AlIrTiMg [F-43m], T/K = 600 / DFT (r2SCAN) / frequency below which phonons contribute 50% of κL: 74 cm-1 / frequency below which phonons contribute 90% of κL: 228 cm-1
orthorhombic TiDy2O5, T/K = 600 / DFT (r2SCAN) / frequency below which phonons contribute 50% of κL: 53 cm-1 / frequency below which phonons contribute 90% of κL: 194 cm-1
Ti2CrS6 [C2/m], T/K = 600 / r²SCAN+rVV10 / frequency below which phonons contribute 50% of κL: 56 cm-1 / frequency below which phonons contribute 90% of κL: 144 cm-1
Rh2Rb3Br9 [P6_3/mmc], T/K = 300 / r²SCAN+rVV10 / frequency below which phonons contribute 50% of κL: 20 cm-1 / frequency below which phonons contribute 90% of κL: 59 cm-1
MnAsO4·H2O [C2/c], T/K = 300 / r²SCAN+U / frequency below which phonons contribute 50% of κL: 70 cm-1 / frequency below which phonons contribute 90% of κL: 182 cm-1
D019 Mn3Ge, T/K = 600 / DFT (r2SCAN) / frequency below which phonons contribute 50% of κL: 131 cm-1 / frequency below which phonons contribute 90% of κL: 200 cm-1
In3O2F5 [Pnma], T/K = 600 / DFT (r2SCAN) / frequency below which phonons contribute 50% of κL: 67 cm-1 / frequency below which phonons contribute 90% of κL: 212 cm-1
Cs4CdNi3F12 [R-3m], at 300 K / r²SCAN+U / frequency below which phonons contribute 50% of κL: 38 cm-1 / frequency below which phonons contribute 90% of κL: 146 cm-1